The (010) surface of Ag2SnSe3 (Cmc21) (3.7 Å film) was studied in PBEsol, where its EA equals 4.37 eV. Within HISS, the (010) surface of SrNiF4 (Cmc21) (14.3 Å film) (remark: not the ground state) is found to have an EA of 1.60 eV. The (010) surface of BaCaCdAs2 (Cmc21) (8.8 Å film) was studied in HSE06, where its EA equals 1.64 eV. A sheet of InGa5Te4S2 (Cm) (3 layers) was studied in BEEF-vdW (remark: doubtful), where its EA equals 4.43 eV.